Computed values

Calculations on a Ga atom (bonded to 4 O; 3.58 Å from the defect) at interstitial H (charge +1; as a hydroxyl; nearest metals Ga at 2.5 Å, Zn at 2.7 Å, In at 2.9 Å, Ga at 3.0 Å and In at 3.0 Å) in a-InGaZnO<sub>4</sub> (low density, 5.24 g/cc) with r²SCAN (remark: not checked against measurements; a learned potential made the glass; without the cell's charged background, about 0.2 eV higher per unit of positive charge; with the core hole its sign may differ) yield an initial-state Ga 1s core-level shift (CLS) from the mean Ga binding energy in the defect-free film of -0.03 eV and an initial-state chemical shift of the Ga 1s XPS binding energy from the same atom's defect-free value of 0.06 eV.